Calculated properties

PBEsol run on rhombohedral VTi3C2N2 (space group R-3m) finished: heat of formation = -1.2 eV per atom
MS0 run on trigonal BaSWO6 (space group P3) finished: heat of formation = -2.2 eV per atom
rev-vdW-DF2 run on orthorhombic TaHfGe (space group Ima2) (remark: doubtful: it includes the strain energy of another functional's geometry) finished: heat of formation = -0.4 eV per atom
HSE06 run on orthorhombic Mg4SeTe3 (space group Pmn2_1) finished: heat of formation = -1.1 eV per atom
HSE06 run on rhombohedral CrMgF6 (space group R-3) finished: heat of formation = -3.0 eV per atom
GAM run on tetragonal GaAl3P2N2 (space group I4/mmm) finished: heat of formation = 0.5 eV per atom
MACE-MPA-0 (machine-learned potential) run on tetragonal Ga2Al2Y (space group I4/mmm) finished: heat of formation = -0.3 eV per atom
r²SCAN-L run on Pb6CdTe7 (space group I4/mmm) finished: heat of formation = -0.5 eV per atom
r2SCAN run on monoclinic SnSi2 (space group C2/m) finished: heat of formation = 0.1 eV per atom
PBEsol+D3(BJ) run on CdSnAsSb (space group R3m) finished: heat of formation = 0.0 eV per atom
MACE-MPA-0 (machine-learned potential) run on CuSbAs2 (space group I-42d) finished: heat of formation = 0.0 eV per atom
r²SCAN+SOC run on tetragonal V2ZrScAs2 (space group I4mm) finished: heat of formation = -1.0 eV per atom
SOGGA run on rhombohedral Zn5Cd2S4Se3 (space group R3m) (remark: doubtful: it includes the strain energy of another functional's geometry) finished: heat of formation = -0.6 eV per atom
PBEsol run on orthorhombic Ga2In2P3As (space group Cmm2) finished: heat of formation = -0.3 eV per atom
r²SCAN+D3(BJ) run on monoclinic ScGaK2O4 (space group P2/m) finished: heat of formation = -2.5 eV per atom
TM run on rhombohedral SnZnAsSb (space group R3m) finished: heat of formation = 0.0 eV per atom
r2SCAN run on PdCo3GeSi3 (space group R3) finished: heat of formation = -0.3 eV per atom
PBEsol run on cubic ZnBe5 (space group F-43m) finished: heat of formation = 0.1 eV per atom
GAM run on NbZr2TiN4 (space group Pmm2) finished: heat of formation = -0.8 eV per atom
vdW-DF-cx run on hexagonal GaFe (space group P6/mmm) finished: heat of formation = -0.1 eV per atom
HSE06 run on rhombohedral MoV3Ta2 (space group R-3m) finished: heat of formation = -0.2 eV per atom
PBEsol run on orthorhombic Al3NiAg2Ti2Hf (space group Amm2) finished: heat of formation = -0.3 eV per atom
HSE06 run on monoclinic PdTe5 (space group P2/m) finished: heat of formation = -0.2 eV per atom
LDA run on monoclinic NiZrSi (space group C2/m) (remark: doubtful: it includes the strain energy of another functional's geometry) finished: heat of formation = -0.9 eV per atom